We ran r2SCAN on r2SCAN+rVV10 geometries on a C atom (in C4H12NSi; bonded to 3 H and C; one of 3 alike) of the adsorbed product of the step O-H* + SiH2(NHtBu)2 → O-SiH2(NHtBu)* + tBuNH2 on OH-terminated α-cristobalite SiO2(101) bearing 4.9 single Si–OH groups per square nanometer (coverage 0.61 per nm²) (remark: the product may have lower forms) and found that its Bader charge of C (ground state) is 0.02 e, its Bader charge of C (with the core hole, counting its charge) is -1.10 e, its adsorbate's gain of Bader electrons with the core hole (which overstates the charge transfer) is 0.07 and its range of the initial-state C 1s shifts over the like atoms (highest less lowest) is 0.22 eV.
When a C atom (bonded to O and Co, and to 2 Ru and Al of the surface; one of 2 alike) of intact adsorbed CoCp(CO)2 on pristine RuAl(110) (coverage 1.00 per nm²) is calculated with r2SCAN on r2SCAN+rVV10 geometries, the Bader charge of C (ground state) is 0.32 e, the Bader charge of C (with the core hole, counting its charge) is -0.36 e and the adsorbate's gain of Bader electrons with the core hole (which overstates the charge transfer) is 1.06.
When a C atom (in C9H24HfN3; bonded to 2 H, N and C; one of 3 alike) of the adsorbed product of the step N-H* + Hf(NEtMe)4 → N-Hf(NEtMe)3* + HNEtMe on Si(100)-(2×1), with one NH2 and one H on each dimer, and every NH2 on the same side of the row (coverage 0.85 per nm²) is calculated with r2SCAN on r2SCAN+rVV10 geometries (remark: the product may have lower forms), the Bader charge of C (ground state) is 0.43 e, the Bader charge of C (with the core hole, counting its charge) is -0.73 e, the adsorbate's gain of Bader electrons with the core hole (which overstates the charge transfer) is 0.12 and the range of the initial-state C 1s shifts over the like atoms (highest less lowest) is 0.33 eV.
When a C atom (bonded to 3 H and Al; one of 2 alike) of intact adsorbed AlMe2(OiPr) on pristine NiAl(110) (coverage 1.08 per nm²) is calculated with r2SCAN on r2SCAN+rVV10 geometries, the Bader charge of C (ground state) is -0.68 e, the Bader charge of C (with the core hole, counting its charge) is -1.36 e, the adsorbate's gain of Bader electrons with the core hole (which overstates the charge transfer) is 0.36 and the range of the initial-state C 1s shifts over the like atoms (highest less lowest) is 0.07 eV.
When a C atom (bonded to H, C and N; 3.0 Å above the adsorbate-free surface's top heavy atom) of intact adsorbed imidazole on adsorbate-free Cu(111) (coverage 1.14 per nm²) is calculated with r2SCAN on r2SCAN+rVV10 geometries (remark: the hole is probably overscreened in this small cell), the Bader charge of C (with the core hole, counting its charge) is -0.80 e and the adsorbate's gain of Bader electrons with the core hole (which overstates the charge transfer) is 0.61.
When a C atom (in C4F6; bonded to 2 C and F; one of 2 alike) of reacted hexafluorobutadiene (inserted into a surface Ge-Si bond) on H-terminated Si0.5Ge0.5(100)-(2×1) (one H per dimer atom) (coverage 0.82 per nm²) is calculated with r2SCAN on r2SCAN+rVV10 geometries (remark: one random arrangement of the alloy; other products may be lower; less sure, as electrons probably drifted into a level that the hole pulls down), the Bader charge of C (with the core hole, counting its charge) is -0.50 e and the adsorbate's gain of Bader electrons with the core hole (which overstates the charge transfer) is 0.32.
When a C atom (in C6H15NSi; bonded to 3 H and C; one of 4 alike) of reacted SiH3(NiPr2) (split into C6H15NSi (on Co) and 2 × H (on Co)) on adsorbate-free Co(0001) (coverage 1.19 per nm²) is calculated with r2SCAN on r2SCAN+rVV10 geometries (remark: other products may be lower; the hole is probably overscreened in this small cell; a charge-transfer final state, so the main line may lie higher), the Bader charge of C (with the core hole, counting its charge) is -1.13 e and the adsorbate's gain of Bader electrons with the core hole (which overstates the charge transfer) is 0.56.
We ran r2SCAN on r2SCAN+rVV10 geometries on a C atom (in C2H6GaO; bonded to 2 H, C and Ga) of the adsorbed product of the step O-GaEt2* + H2O → O-GaEt(OH)* + C2H6 (earlier: GaEt3 binds at O-H and loses Et as C2H6) on hydroxylated wurtzite ZnO(0001) (5.6 bridging OH/nm²) (coverage 0.92 per nm²) (remark: the slab has an unscreened polarization field; the product may have lower forms) and found that its Bader charge of C (ground state) is -0.35 e, its Bader charge of C (with the core hole, counting its charge) is -1.16 e and its adsorbate's gain of Bader electrons with the core hole (which overstates the charge transfer) is 0.22.
We ran r2SCAN on r2SCAN+rVV10 geometries on a C atom (bonded to N and 2 C; C-N 1.36 Å, C-C 1.40 to 1.41 Å) of intact adsorbed benzotriazole on 0.25 ML O(fcc)/Ir(111)-(2×2) (coverage 0.98 per nm²) and found that its Bader charge of C (ground state) is 0.52 e, its Bader charge of C (with the core hole, counting its charge) is -0.82 e and its adsorbate's gain of Bader electrons with the core hole (which overstates the charge transfer) is 0.67.
We ran r2SCAN on r2SCAN+rVV10 geometries on a C atom (in C10H14InO4; bonded to O and 2 C; one of 4 alike) of the adsorbed product of the step O-H* + In(acac)3 → O-In(acac)2* + Hacac on amorphous InGaZnO4 with 6.9 OH per nm² (coverage 0.86 per nm²) (remark: one small patch, and a learned potential made the glass; the surface is metastable, as it has a lower form; the product may have lower forms; less sure, as electrons probably drifted into a level that the hole pulls down) and found that its Bader charge of C (with the core hole, counting its charge) is -0.34 e and its adsorbate's gain of Bader electrons with the core hole (which overstates the charge transfer) is 0.14.
When a C atom (bonded to H and 2 C) of intact adsorbed HfCp2Me2 on adsorbate-free Mo(110) (coverage 0.89 per nm²) is calculated with r2SCAN on r2SCAN+rVV10 geometries (remark: partly dissociated, with a bond stretched by over 18%; at best metastable, as a reacted form is lower), the Bader charge of C (ground state) is -0.06 e, the Bader charge of C (with the core hole, counting its charge) is -1.25 e and the adsorbate's gain of Bader electrons with the core hole (which overstates the charge transfer) is 0.88.
When a C atom (in a molecule with no bond to the surface; bonded to H and 2 C; one of 2 alike) of intact adsorbed thiophene on OH-terminated amorphous Al2O3 (7.2 OH nm⁻²) (coverage 0.90 per nm²) is calculated with r2SCAN on r2SCAN+rVV10 geometries (remark: one small patch, and a learned potential made the glass; the surface is metastable, as it has a lower form; a bond of the surface opens), the Bader charge of C (ground state) is -0.01 e, the Bader charge of C (with the core hole, counting its charge) is -1.24 e, the adsorbate's gain of Bader electrons with the core hole (which overstates the charge transfer) is 0.08 and the range of the initial-state C 1s shifts over the like atoms (highest less lowest) is 0.26 eV.
When a C atom (bonded to 3 H and Al; one of 2 alike) of intact adsorbed AlMe3 on clean Si-Co-Si trilayer-terminated CoSi2(111) (coverage 0.91 per nm²) is calculated with r2SCAN on r2SCAN+rVV10 geometries (remark: at best metastable, as a reacted form is lower), the Bader charge of C (ground state) is -0.68 e, the Bader charge of C (with the core hole, counting its charge) is -1.35 e and the adsorbate's gain of Bader electrons with the core hole (which overstates the charge transfer) is 0.35.
We ran DFT-r2SCAN on a boron–fluorine defect pair (BSi–FC) in 4H-silicon carbide (4H polytype, charge 0, on the C site with 4 Si at 1.89 Å and the Si site with 4 C at 1.89 to 1.90 Å) and found that its Bader charge of C (mean over 2 atoms 3.2 Å from the defect's centre) is -2.66 e, its Bader charge of Si (one atom 3.3 Å from the defect's centre) is 2.71 e, its Bader charge of Si (mean over 2 atoms 3.5 Å from the defect's centre) is 2.72 e, its Bader charge of Si (mean over 2 atoms 3.7 Å from the defect's centre) is 2.72 e, its Bader charge of C (one atom 4.0 Å from the defect's centre) is -2.74 e and its Bader charge of C (one atom 5.3 Å from the defect's centre) is -2.73 e.
We ran r2SCAN on r2SCAN+rVV10 geometries on a C atom (bonded to H, 2 C and Sn) of gaseous tris(dimethylamido)(isopropyl)tin (Sn(iPr)(NMe2)3) (isolated molecule) and found that its Bader charge of C (ground state) is -0.27 e and its Bader charge of C (with the core hole, counting its charge) is -1.13 e.
We ran r2SCAN on r2SCAN+rVV10 geometries on a C atom (in C3H9Si; bonded to 3 H and Si, and to La of the surface) of the adsorbed product of the step SiMe3(NMe2) → SiMe3* + NMe2* on hexagonal La2O3 with a bare (0001) surface (coverage 0.83 per nm²) (remark: the product may have lower forms; a little less sure, as it converged slowly) and found that its Bader charge of C (with the core hole, counting its charge) is -1.44 e and its adsorbate's gain of Bader electrons with the core hole (which overstates the charge transfer) is 0.14.
We ran r2SCAN on r2SCAN+rVV10 geometries on a C atom (in C10H10Ru; bonded to H and 2 C, and to Si of the surface) of reacted RuCp2 (rearranged) on bare NiSi(010), in the setting Pnma, whose b is the shortest axis (coverage 0.89 per nm²) (remark: the thin slab distorts; the surface is metastable, as it has a lower form; other products may be lower) and found that its Bader charge of C (ground state) is -0.58 e, its Bader charge of C (with the core hole, counting its charge) is -1.30 e and its adsorbate's gain of Bader electrons with the core hole (which overstates the charge transfer) is 0.60.
When a C atom (in C8H22MoN4; bonded to 3 H and N; one of 5 alike) of reacted Mo(NMe2)4 (split into C8H22MoN4 (on W) and 2 × H (on W)) on bare W(110) (coverage 0.88 per nm²) is calculated with r2SCAN on r2SCAN+rVV10 geometries (remark: other products may be lower), the Bader charge of C (ground state) is 0.29 e, the Bader charge of C (with the core hole, counting its charge) is -0.80 e, the adsorbate's gain of Bader electrons with the core hole (which overstates the charge transfer) is 0.66 and the range of the initial-state C 1s shifts over the like atoms (highest less lowest) is 0.54 eV.
When a C atom (bonded to 3 H and Si; one of 3 alike) of intact adsorbed SiMe3F on Ru(0001), with a quarter layer of O in hcp hollows (2×2) (coverage 0.99 per nm²) is calculated with r2SCAN on r2SCAN+rVV10 geometries, the Bader charge of C (ground state) is -0.77 e and the range of the initial-state C 1s shifts over the like atoms (highest less lowest) is 0.07 eV.
When a C atom (bonded to H, O and 2 C; one of 4 alike) of intact adsorbed Ti(OiPr)4 on β-Si3N4(0001) slab terminated by 6.0 NH2 and 6.0 NH per square nanometer of surface (coverage 0.67 per nm²) is calculated with r2SCAN on r2SCAN+rVV10 geometries, the Bader charge of C (ground state) is 0.58 e, the Bader charge of C (with the core hole, counting its charge) is -0.54 e, the adsorbate's gain of Bader electrons with the core hole (which overstates the charge transfer) is 0.08 and the range of the initial-state C 1s shifts over the like atoms (highest less lowest) is 0.21 eV.
When a C atom (bonded to 2 N, and to Hf of the surface) of intact adsorbed 1,3-dimethylimidazol-2-ylidene on OH-terminated amorphous HfO2 (6.7 OH nm⁻²) (coverage 0.84 per nm²) is calculated with r2SCAN on r2SCAN+rVV10 geometries (remark: one small patch, and a learned potential made the glass), the Bader charge of C (ground state) is 0.77 e, the Bader charge of C (with the core hole, counting its charge) is -0.06 e and the adsorbate's gain of Bader electrons with the core hole (which overstates the charge transfer) is 0.17.
We ran r2SCAN on r2SCAN+rVV10 geometries on a C atom (in C5H7O2; bonded to H and 2 C) of reacted acetylacetone (enol) (split into C5H7O2 (on Ga) and H (on O)) on clean β-Ga2O3(010) slab (coverage 0.73 per nm²) (remark: the surface is metastable, as it has a lower form; other products may be lower) and found that its Bader charge of C (ground state) is 0.14 e, its Bader charge of C (with the core hole, counting its charge) is -1.26 e and its adsorbate's gain of Bader electrons with the core hole (which overstates the charge transfer) is 0.17.
We ran r2SCAN on r2SCAN+rVV10 geometries on a C atom (bonded to 2 H, C and Se; one of 2 alike) of gaseous diethylselenium (SeEt2) (isolated molecule) and found that its Bader charge of C (ground state) is -0.16 e and its Bader charge of C (with the core hole, counting its charge) is -1.10 e.
When a carbon–germanium defect pair (CO–GeIn) in bixbyite indium(III) oxide (charge +3, on the In site with 6 O at 2.13 to 2.23 Å, atom: C with 2 O at 1.29 to 1.30 Å and 1 Ge at 1.96 Å, part of the defect) is calculated with DFT-r2SCAN, the Bader charge of C (ground state) is 1.27 e.
We ran r2SCAN on r2SCAN+rVV10 geometries on a C atom (bonded to O and 3 C; one of 4 alike) of gaseous tetrakis(tert-butoxo)zirconium (Zr(OtBu)4) (isolated molecule) and found that its Bader charge of C (ground state) is 0.61 e and its Bader charge of C (with the core hole, counting its charge) is -0.51 e.
We ran r2SCAN on r2SCAN+rVV10 geometries on a C atom (in C4O4W; bonded to O and W, and to 3 Rh of the surface) of reacted W(CO)6 (split into C4O4W (on Rh) and 2 × CO (on Rh)) on adsorbate-free Rh(111) (coverage 1.01 per nm²) (remark: other products may be lower) and found that its Bader charge of C (ground state) is 0.53 e, its Bader charge of C (with the core hole, counting its charge) is -0.15 e and its adsorbate's gain of Bader electrons with the core hole (which overstates the charge transfer) is 1.07.
When C trapped at a vacancy of Ta in TaN in P-6m2 (C next to 1 N, host N displaced off the lattice sites) is calculated with DFT-r2SCAN, the Bader charge of C is -0.60 e and the Bader volume of C is 7.7 Å³.
When a C atom (bonded to 3 C and Ru; one of 2 alike) of intact adsorbed tricarbonyl(2,3-dimethylbutadiene)ruthenium on bare TiN(100) (coverage 0.86 per nm²) is calculated with r2SCAN on r2SCAN+rVV10 geometries (remark: a charge-transfer final state, so the main line may lie higher), the Bader charge of C (with the core hole, counting its charge) is -1.19 e and the adsorbate's gain of Bader electrons with the core hole (which overstates the charge transfer) is 0.81.
We ran r2SCAN on r2SCAN+rVV10 geometries on a C atom (bonded to 2 C and F, and to Si of the surface) of intact adsorbed hexafluorobutadiene on bare C54-TiSi2(001) (coverage 0.64 per nm²) (remark: the thin slab distorts; the surface is metastable, as it has a lower form; at best metastable, as a reacted form is lower) and found that its Bader charge of C (ground state) is -0.10 e, its Bader charge of C (with the core hole, counting its charge) is -0.89 e and its adsorbate's gain of Bader electrons with the core hole (which overstates the charge transfer) is 1.02.
We ran r2SCAN on r2SCAN+rVV10 geometries on a C atom (in C2H6N; bonded to 3 H and N; one of 2 alike) of the adsorbed product of the step SiMe3(NMe2) → SiMe3* + NMe2* on pristine AlN(10-10) (coverage 1.08 per nm²) (remark: the product may have lower forms) and found that its Bader charge of C (ground state) is 0.40 e, its Bader charge of C (with the core hole, counting its charge) is -0.76 e, its adsorbate's gain of Bader electrons with the core hole (which overstates the charge transfer) is 0.14 and its range of the initial-state C 1s shifts over the like atoms (highest less lowest) is 0.10 eV.